Simulation summary

Hf-Ti-Nb compound HfTiNb3 (Cmcm) by r2SCAN => mean Bader charge (Hf) 0.56 e, mean Bader charge (Ti) 0.79 e, mean Bader charge (Nb) -0.45 e
Ce5AcN6 (C2/m) by r2SCAN => electrons per atom (filled shells, Ce 5d) 1.6, band centre from the Fermi level (filled shells, Ce 5d) -2.75 eV, electrons per atom (filled shells, Ce 4f) 1.0, band centre from the Fermi level (filled shells, Ce 4f) -0.92 eV, electrons per atom (filled shells, Ac 6d) 1.4, band centre from the Fermi level (filled shells, Ac 6d) -2.44 eV
Sr2Pt (Pnnm) by r2SCAN => calculated band gap 0.00 eV
thallium yttrium manganese selenide TlYMnSe3 (Cmcm) by r²SCAN+rVV10 => energy above hull 34 meV/atom, cohesive energy 4.39 eV/atom, density 6.02 g/cm³, formation energy with spin-orbit coupling -1.320 eV/atom
Hf4SiC2 (Cmcm) by r2SCAN => nearest neighbours (Hf–C) 2.25 Å, nearest neighbours (Hf–Si) 2.63 Å
Ta6VPt (Pm-3) by r2SCAN => magnetic moment 0.00 μB/atom
LuSBr (Pmmn) by r²SCAN+rVV10 => shear modulus 20.4 GPa, Young's modulus 49.0 GPa, Poisson ratio 0.20, density 5.77 g/cm³, hydrostatic bulk modulus 18.3 GPa, universal anisotropy index 3.3 [observed: density = 5.67 g/cm³ (FeOCl type, X-ray density)]
V4OF11 (P1) by r²SCAN+U => elastic constant (C11) 67.9 GPa, elastic constant (C12) 38.6 GPa, elastic constant (C13) -36.9 GPa, elastic constant (C22) 112 GPa, elastic constant (C23) -9.0 GPa, elastic constant (C33) 152 GPa